Formula & Symmetry & Theory & Result \\
\hline
InSiSe3 & #148 & vdW-DF-cx & ρ 5.13 g cm⁻³; ΔE vs. competing phases -50 meV per atom \\
Er2CuSe & #63 & DFT (r2SCAN) & ρ 9.01 g cm⁻³; ΔE vs. competing phases 11 meV per atom; total density of states (TDOS) at EF 0.46 per eV per atom \\
Zr3CdO & #221 & DFT (r2SCAN) & ρ 7.40 g cm⁻³; ΔE vs. competing phases 88 meV per atom; cohesive energy 5.36 eV atom⁻¹; total density of states (TDOS) at EF 0.98 per eV per atom \\
Sr2La2Cu3FeO10 & #55 & r²SCAN+U & ρ 6.32 g cm⁻³; ΔE vs. competing phases 5 meV per atom; total density of states (TDOS) at EF 0.15 per eV per atom \\